First-principles data

We ran r2SCAN meta-GGA on Mg2Rh4AlGe (P4/mmm) and found that its 400–700 nm absorption cross section per volume of a sphere in water in the small-particle limit is 18 μm²/μm³ and its 700–1350 nm absorption cross section per volume of a sphere in water in the small-particle limit is 5.8 μm²/μm³. When recoil-free γ-ray resonance absorption by tin-119 in TlSn₂VF₈ (P-1) is calculated with r2SCAN meta-GGA, the δ(Sn) relative to CaSnO₃ or SnO₂ is 3.48 mm/s, the nuclear quadrupole splitting of Sn is 1.91 mm/s, the zz component of the Sn electric-field-gradient tensor in its principal axis system is -22.4 ×10²¹ V/m² and the η of the EFG at Sn is 0.41. When Zr₂Nb₄C₃As₃ (C2/c) is calculated with r2SCAN meta-GGA, the Fermi-level DOS projected onto Zr 4d orbitals (per eV per Zr atom) is 0.27, the Fermi-level DOS projected onto Nb 4d orbitals (per eV per Nb atom) is 0.47, the Fermi-level DOS projected onto C 2p orbitals (per eV per C atom) is 0.063, the Fermi-level DOS projected onto As 4s orbitals (per eV per As atom) is 0.011 and the Fermi-level DOS projected onto As 4p orbitals (per eV per As atom) is 0.089. We ran HSE06 hybrid DFT on C₁₈H₁₅NO₆ (P-1) and found that its calculated band-gap energy is 3.65 eV.